DFT results

crystal & symmetry & measured & theory & enthalpy of formation [eV per atom] \\
\hline
rhombohedral Dy2PtAl6Si4 (dysprosium platinum aluminum silicide) & R-3m & - & r2SCAN & -0.58 \\
tetragonal V-Mo-Pd compound V4Mo3Pd & P4/mmm & - & r2SCAN & -0.13 \\
tetragonal MgTi2MnIr2Al2 & P-4m2 & - & r2SCAN & -0.73 \\
CoNiGe & Pnma & - & r2SCAN & -0.11 \\
MgCrBO4 & Pnma & - & r2SCAN+U & -2.74 \\
monoclinic K3Ca2PuO6 (potassium calcium plutonium oxide) & C2/m & - & r2SCAN & -2.67 \\
rhombohedral AgReF6 (silver rhenium fluoride) & R-3 & - & r2SCAN & -2.09 \\
trigonal Pd-Cu-Ga compound Pd2CuGa6 & P-3m1 & - & r2SCAN & -0.33 \\
tetragonal Ba8Y4CuW3O24 & I4/mmm & - & r2SCAN & -3.06 \\
Lu2OsAg & Fm-3m & - & r2SCAN & -0.35 \\
monoclinic C13H24N2O & P2/c & - & r2SCAN+rVV10 & -0.23 \\
trigonal Ba2LaTe3 (barium lanthanum telluride) & P-3m1 & - & r2SCAN+rVV10 & -2.00 \\
tetragonal Sr2CaAgN (strontium calcium silver nitride) & P4/mmm & - & r2SCAN+rVV10 & -0.51 \\
ZrCl2 & P-1 & ZrCl2 (phase not stated): formation enthalpy -502 kJ/mol (298.15 K) & r2SCAN+rVV10 & -1.96 \\
triclinic SrAgW2O8 (strontium silver tungsten oxide) & P-1 & - & r2SCAN & -2.21 \\
monoclinic Fe-Ni-Ir compound Fe2Ni8Ir & C2/m & - & r2SCAN & -0.06 \\
cubic LiGaCr4O8 (lithium gallium chromium oxide) & F-43m & - & r2SCAN+U & -2.38 \\
tetragonal Mg-Ag-Zn compound MgAg4Zn2 & I4/mmm & - & r2SCAN & -0.02 \\
Li2Au4AlSn & R-3m & - & r2SCAN & -0.46 \\
orthorhombic Sc-Zn compound ScZn2 & Imma & - & r2SCAN & -0.41 \\
monoclinic Ba-Au compound Ba5Au4 & P21/c & - & r2SCAN & -0.71 \\
monoclinic LiGaI4 (lithium gallium iodide) & P21/c & - & r2SCAN+rVV10 & -0.84 \\
monoclinic LaO(OH) & P21/m & - & r2SCAN & -2.78 \\
tetragonal Ti2Pd9Sb (titanium palladium antimonide) & P4/mmm & - & r2SCAN & -0.56 \\